Calculated properties

Compound & Symmetry & System & Functional & Remark & Result \\
\hline
4H-silicon carbide & - & interstitial cobalt atom (Co_i), energetically preferred configuration in each charge state & DD-r2SCAN & not checked against measurements & trace of the relaxation volume tensor for q = +1, E_F at the VBM 8.0 Å³; relaxation volume at charge +1, Fermi level at the bottom of the conduction band 8.5 Å³; biaxial strain coefficient of the formation energy ((001) plane, tensile strain positive) in charge state +1, Fermi energy at the valence-band maximum -285 meV/%; linear coefficient of E_f(ε) for uniaxial stress in the [100] direction, ε > 0 in tension, charge state +1, ε_F at the VBM -114 meV/% \\
model SiOCH: methylated a-SiO2, 2.8 Si-CH3 nm⁻², 1.4 OH nm⁻² & - & reaction O-H* + Ru(EtCp)(NC4H4) → O-Ru(EtCp)* + pyrrole (Ru(EtCp)(NC4H4) = (ethylcyclopentadienyl)(pyrrolyl)ruthenium), in-plane cell area 1.45 nm², pressure of the gas 10 Pa & transition-state theory on ωB97M-V//r2SCAN+rVV10 & r2SCAN+rVV10 missed its lab check on sticking probabilities; one patch of a glass that a learned potential made; the slab may have a lower form & log10(net TOF / s⁻¹) at 150 °C, without competing reactions -10.4; log10(net TOF / s⁻¹) at 250 °C, without competing reactions -7.8; log10(net TOF / s⁻¹) at 350 °C, without competing reactions -6.0; log10(net TOF / s⁻¹) at 450 °C, without competing reactions -5.0 \\
the aqueous equilibrium [CrO3(OH)]⁻ + HF ⇌ [CrO3F]⁻ + H2O & - & - & DLPNO-CCSD(T)/CBS//B3LYP-D4 plus ωB97M-V/SMD solvation with no outer waters & not checked against measurements, and ωB97M-V/SMD's mean absolute error on binding constants is 8.1 log units; a large T1 diagnostic & log10(K_eq) at T = 25 °C 5.4 \\
polar orthorhombic (Pca21) ZrO2 with Ce on 6.25% of the cation sites & - & (111) film at +1% biaxial strain, one quasi-random Zr30Ce2O64 cell, single domain, axis 1 the long one and 3 along the polarization as counted from fluorite & LDA & not checked against measurements & elastic stiffness coefficient c11 (Voigt notation) 364 GPa; elastic stiffness coefficient c22 (Voigt notation) 383 GPa; elastic stiffness coefficient c33 (Voigt notation) 369 GPa; elastic stiffness coefficient c23 (Voigt notation) 131 GPa; elastic stiffness coefficient c13 (Voigt notation) 119 GPa; elastic stiffness coefficient c12 (Voigt notation) 149 GPa \\
TS3 (Si–N bond cleavage, Si nitride model cluster Si(NH2)(OH)2-NH2, aqueous OH⁻ etchant) & - & 3 further explicit waters, etchant at 1 mol/L, associative path; at this point: H transfer & ωB97M-V/SMD//B3LYP-D4 & - & WBI of the Si–N bond to the leaving group 0.79; IAO charge on the central Si atom 1.79 e; leaving-nitrogen IAO charge -1.05 e \\
Ruddlesden-Popper-type Sr5Ti4O13 & - & (001) film at +1% biaxial strain, space group Cmc21, the ideal Ruddlesden-Popper cell's axes a ≤ b, single domain at 0 K and fixed strain & r2SCAN+rVV10 with PBEsol's Born charges and ε∞ & this method missed its lab check; functionals disagree on how polar it is; the cell is polar, so this may be a frozen ferroelectric's response; its symmetry isn't settled & out-of-plane ε_r between E = −1 and +1 MV/cm 41.0; induced polarization along the film normal at E = 1 MV/cm 3.54 μC/cm2; stored energy density at an out-of-plane field of 1 MV/cm 1.76 J/cm³ \\
gas-phase dissociative electron attachment e⁻ + ZnMe(OH) → ZnMe + OH⁻ & - & - & ωB97M-V//ωB97X-D3(BJ) & not checked against measurements & 0 K thermochemical limit for the reaction 2.66 eV \\
Ru(0001), with a full layer of H in fcc hollows & - & N atom (in C8H25MoN4; bonded to 2 C and Mo; N-C 1.45 Å, N-Mo 2.02 Å) of reacted Mo(NMe2)4 (turned into C8H25MoN4 (with H from the slab, on Ru)), coverage 0.99 per nm² & RPBE ΔSCF on r2SCAN+rVV10 geometries & its lab check passed, but had no case like this; other products may be lower & Fermi-referenced N 1s XPS binding energy calibrated to a single measured peak 397.64 eV \\
amorphous InGaZnO4 with 6.9 OH groups/nm² & - & Si atom (in a molecule with no bond to the surface; bonded to N and 3 C; one of 2 alike) of intact adsorbed SiMe3(NHSiMe3), coverage = 0.86/nm2 & r2SCAN+rVV10 & one small patch, and a learned potential made the glass; the surface is metastable, as it has a lower form & bond distance R(Si–N) 1.76 angstrom; bond distance R(Si–C) 1.87 angstrom; vertical offset Δz from the highest non-H atom of the pre-adsorption surface 1.7 angstrom \\
an interstitial O2 molecule in amorphous In2O3 & - & charge -1, as a superoxide ion, with O bonded to In at 2.30 Å, In at 2.43 Å, and O bonded to In at 2.40 Å & r2SCAN & a learned potential made the glass & internuclear separation of the bonded O–O pair 1.350 angstrom; highest harmonic LVM wavenumber of the defect in a rigid host 1052 cm^-1; average partial charge of that oxygen from Bader analysis -0.43 e \\
amorphous indium gallium zinc oxide with an atomic ratio of In:Ga:Zn = 4:2:3 & - & O atom (bonded to 1 In, 1 Ga and 1 Zn; 3.99 Å from the defect) at interstitial H (charge +1; as a hydroxyl; nearest metals Zn at 2.5 Å, Zn at 2.5 Å, In at 2.5 Å, Ga at 2.8 Å and Ga at 2.8 Å) & r2SCAN & not checked against measurements; a learned potential made the glass; without the cell's charged background, about 0.2 eV higher per unit of positive charge; with the core hole its sign may differ & O 1s XPS binding energy shift (initial-state approximation) referenced to the mean of all O sites in the defect-free film 0.12 eV; initial-state O 1s core-level binding energy shift relative to the same atom in the defect-free structure 0.08 eV \\
Ge dangling bond (backed by two Si and one Ge) with added H near the interface of SiO2 on relaxed Si0.5Ge0.5(001) & - & 0.5 Å from interface 2 on the Si0.5Ge0.5 side & HSE06 & one site in one model; a lower structure may be missing; this method missed its lab check & binding energy (positive if bound) relative to interstitial H 8.6 Å into the Si0.5Ge0.5 (Fermi level at the VBM of Si0.5Ge0.5) 2.14 eV; binding energy (positive if bound) relative to interstitial H 8.6 Å into the Si0.5Ge0.5 (Fermi level at mid-gap of Si0.5Ge0.5) 2.09 eV; binding energy (positive if bound) relative to interstitial H 8.6 Å into the Si0.5Ge0.5 (Fermi level at the CBM of Si0.5Ge0.5) 1.16 eV \\
surface reaction Ti(NH)F3(ads) → Ti(HF)NF2(ads) on TiN(100) with N/Ti termination & - & - & harmonic transition-state theory on rev-vdW-DF2 & this method missed its lab check on barriers & log₁₀ of the forward rate constant k_f (s⁻¹) at 200 °C -12.1; log₁₀ of the forward rate constant k_f (s⁻¹) at 300 °C -7.5; log₁₀ of the forward rate constant k_f (s⁻¹) at 400 °C -4.3 \\
gas-phase reaction Sn(tBu)4 → Sn(tBu)3 + tBu & - & - & ωB97M(2)//PBE0-D3(BJ) & - & bond strength as the dissociation enthalpy at T = 298 K 250.1 kJ mol⁻¹ \\
gaseous MoOI2 & - & name: diiodooxomolybdenum & CCSD(T)//ωB97X-D3(BJ) & not checked against measurements; probably a little low, as the bonds to iodine come out too short & EA_vert 2.21 eV; negative-ion vertical detachment energy 2.33 eV \\
alpha-aluminum oxide & - & magnesium-for-aluminum substitution (MgAl), defects of charge -1 at 1×10²⁰ cm⁻³, no scattering by free electrons or holes, mean over crystal directions & PBEsol (partly with r2SCAN force constants) + T-matrix and Boltzmann transport & the same calculation in r2SCAN missed its lab check on dopants that give free carriers; the defect's scattering is probably a little low & κ_L (300 K, boundary MFP 20 nm) 12.2 W m⁻¹ K⁻¹; κ_L (300 K, boundary MFP 100 nm) 20.4 W m⁻¹ K⁻¹; κ_L (300 K, boundary MFP 1000 nm) 29.9 W m⁻¹ K⁻¹ \\
gas-phase dissociative ionization e⁻ + ZnMePh → ZnMe + Ph⁺ + 2 e⁻ & - & - & B2GP-PLYP-D3(BJ)//ωB97X-D3(BJ) & not checked against measurements & 0 K thermochemical limit for the reaction 11.75 eV \\
bare molybdenum(110) & - & reaction [C4H9S]* + Ru(tmm)(CO)3 → [C4H9S]Ru(tmm)(CO)2* + CO (Ru(tmm)(CO)3 = tricarbonyl(trimethylenemethane)ruthenium) at a full inhibitor layer of butanethiol (bound by BuSH → C4H9S* + ½ H2; 5.9 per nm²), 1.54 nm² supercell & r2SCAN+rVV10 & not checked against measurements; from a constrained structure, not a true saddle; other bonds change too & apparent activation energy relative to the separated reactants 3.17 eV; activation barrier relative to the adsorbed state 3.55 eV \\
gaseous BCl2(SMe)⁻ & - & doublet, anion of: dichloro(methanethiolato)borane & ωB97X-D3(BJ) & - & ZPE correction 1.202 eV; lowest harmonic wavenumber ν̃_min 59 cm^-1; highest ν_harm 3138 cm^-1 \\
HfAl & No. 63 & stoichiometric composition & RPBE + transition-state theory with r2SCAN vibrations & the same calculation in r2SCAN missed its lab check on diffusion in compounds; a lower path may exist & Arrhenius activation energy of the b-axis net-transport diffusion coefficient (not the tracer one) of Al at 300 °C 4.46 eV; log10 of the mass-transport (non-tracer) diffusion coefficient of Al along the b axis in cm²/s at 100 °C -59.7; log10 of the mass-transport (non-tracer) diffusion coefficient of Al along the b axis in cm²/s at 300 °C -38.7; log10 of the mass-transport (non-tracer) diffusion coefficient of Al along the b axis in cm²/s at 400 °C -32.9 \\
amorphous indium gallium zinc oxide with an atomic ratio of In:Ga:Zn = 2:1:2 & - & Zn atom (bonded to 4 O; 3.90 Å from the defect) at an O vacancy holding one H (charge -1; as H on metal; the missing O was bonded to 2 In and 2 Zn; nearest metals In at 2.2 Å, In at 2.2 Å, Zn at 2.5 Å, Zn at 2.9 Å and Zn at 3.0 Å) & r2SCAN & such values missed their lab check; a learned potential made the glass; it may ionize in a larger cell; metals trap two of the electrons, and in HSE06 such forms are almost never as stable as charge +1; includes a lasting rearrangement of the glass & ⁶⁷Zn quadrupolar coupling constant C_Q 24.1 MHz; quadrupolar asymmetry parameter η_Q 0.81 \\
diamond cubic silicon & - & interstitial osmium atom (Os_i), charge -1, spin 1/2, about D2d symmetry, nucleus: Si with 4 Si at 2.35 to 2.36 Å, 5.95 Å from the atom with the most spin, mean of 8 alike & HSE06 & - & N↑ − N↓ in the atom's Voronoi cell 0.005 electrons; local s-channel spin population (PAW-sphere projection) 0.001 electrons; p contribution to the site's PAW-sphere spin magnetisation 0.002 electrons \\
ScAl7N8 & No. 8 & tin-for-aluminum substitution (SnAl), alloy with ordered site occupancy, 2a crystallographic site with 4 adjacent nitrogen atoms, 1.91 Å away on average & r2SCAN & - & Sn–N nearest-neighbour bond length for charge -1 2.13 angstrom; displacement of Sn from the lattice site in charge state -1 0.24 angstrom \\
wurtzite AlN alloyed with B and La at 12.5% and 12.5% of the cation sites, respectively & - & fully relaxed, single Al36B6La6N48 SQS & r2SCAN+rVV10 & not checked against measurements & a-axis lattice parameter 3.203 angstrom; cell parameter c 5.044 angstrom \\